[DD-PBE0 on HSE06 geometries] rutile SnO2, substitutional In impurity at the Sn site, charge +1, spin 1, about C2v symmetry, nucleus: Sn with 6 O at 2.01 to 2.18 Å, 2.18 Å from the atom with the most spin, mean of 2 alike (remark: the isotropic part lacks core polarization): isotropic ¹¹⁹Sn hyperfine coupling a = 54.7 MHz, axial ¹¹⁹Sn hyperfine coupling b (A∥ = a + 2b) = 2.76 MHz
[harmonic transition-state theory on RPBE//rev-vdW-DF2] reaction CoCp(CO)2* → Co(cyclo[CCHCHCHCH])(CO)2* + H* on Si-terminated CoSi2(111) precovered with 8.1 Cl per nm², 1.49 nm² cell (remark: the surface itself rearranges; the layer rearranges into a higher form than its reference, and a lower one may exist; may be too fast, as any rise to the separated fragments isn't counted): log10 of the reaction probability per collision from the gas (300 °C, if the layer doesn't block it) = -39.9